DFT results

Crystal	Symmetry	Case	Functional	Remark	Phonon thermal conductivity degradation (T = 300 K) [%]	Thermal resistivity increment ΔW (300 K) [m K/kW]
3C-silicon carbide	F4̄3m	B on the Si site (B_Si), q = -1, n_def = 1 × 10²⁰ cm⁻³, no scattering by free carriers	PBEsol (partly with r²SCAN force constants) + T-matrix and Boltzmann transport	the same calculation in r2SCAN missed its lab check on dopants that give free carriers; the defect's scattering is probably a little low	19	0.48